Calculations on LiAlGeSiN4 (space group I-4) with r2SCAN yield a cell volume per atom of 10.2 Å3/atom. Calculations on post-titanite CaGe2O5 with HSE06 yield a smallest HSE06 direct gap between the first and second conduction bands near the band edge (up to 5 eV) of 2.17 eV.